Computed values

We ran r2SCAN+SOC on BaInPt₂ (P6₃/mmc) and found that its theoretical band gap is 0.0 eV. When Cl₅Cs₂Ni(100) surface (I4mm) (7.2 Å slab) is calculated with HISS, the theoretical band gap is 2.3 eV. We ran HISS on Co₄CuSc₅ (P4/mmm) and found that its theoretical band gap is 0.0 eV. We ran HSE06 on the (110) surface of Ti4WCo3 (P4/mmm) (10.7 Å film) and found that its theoretical band gap is 0.0 eV. We ran HISS on hexagonal Laves phase Be₂Re(101̄0) surface (3.8 Å slab) and found that its theoretical band gap is 0.0 eV. We ran HISS on Y₂Zn₃Zr(101̄0) surface (P3̄m1) (12.6 Å slab) and found that its theoretical band gap is 0.0 eV. When Pt₃RhV₂(110) surface (Pmm2) (4.4 Å slab) is calculated with HSE06, the theoretical band gap is 0.0 eV. When Co₃Cu(110) surface (P4/mmm) (7.0 Å slab) is calculated with HSE06, the theoretical band gap is 0.0 eV. When Co₄Ir₃(112̄0) surface (R3m) (5.2 Å slab) is calculated with PBEsol, the theoretical band gap is 0.0 eV. We ran DSH on ordered Cs₀.₅K₂.₅H₂F (C2/m) and found that its theoretical band gap is 6.7 eV. When ordered Ba₀.₅Sr₀.₅RuO₃ (P6₃/mmc) is calculated with rMS-RPBEl, the theoretical band gap is 0.0 eV. We ran HISS on Cu₂SiTe₃(010) surface (Cc) (6.2 Å slab) and found that its theoretical band gap is 0.0 eV. When a (001)-oriented slab of AsTi₂ (approximately 14 Å thick, with V on the outermost Ti sites) is calculated with TM, the theoretical band gap is 0.0 eV. We ran PBEsol on ordered GaP₀.₅Sb₀.₅(110) surface (I4̄2d) (4.1 Å slab) and found that its theoretical band gap is 1.4 eV. We ran HISS on CdHg₂Se₂Te(100) surface (Cmc2₁) (13.2 Å slab) and found that its theoretical band gap is 1.7 eV. When ordered Mo₀.₅W₀.₅Cl₃Br (Imm2) is calculated with PBEsol (remark: doubtful: the gap is so narrow that the bands may be crossed or inverted), the theoretical band gap is 0.0 eV.